PET-OMat-S (machine-learned potential) gives MnFe11Ag4Pd2Ni2 (No. 107) a wavenumber of the lowest-lying optical phonon at the Brillouin zone centre (negative if imaginary) of 49.34 cm^-1.
PBEsol gives ScTe2 (No. 71) (ε_[010] = +1.5%, uniaxial) an electronic density of states near the Fermi level (within about 0.2 eV) of 0.369 states/eV per atom and a uniaxial tensile stress (negative in compression) of 1.903 GPa.
PBEsol gives Sn6BiAs (No. 160) a mean atomic volume of 27.3 Å³ per atom.
PBEsol predicts that CoPt2Ni5 (I4/mmm) has a formation energy per atom of -0.01 eV atom⁻¹.